α-quartz silica [P3_221], pair made of a N-on-O substitution and a Mg-on-Si substitution, charge 0, spin 1/2, about C1 symmetry, nucleus: O with 1 N at 1.34 Å and 1 Si at 1.71 Å, 1.34 Å from the atom with the most spin by DD-PBE0 on HSE06 geometries -> isotropic ¹⁷O hyperfine constant A_iso -34.4 MHz, anisotropic ¹⁷O hyperfine coupling constant b (A∥ = a + 2b) -36.1 MHz, e²qQ/h for ¹⁷O -13.0 MHz, net unpaired spin inside the atomic Voronoi polyhedron 0.187 electrons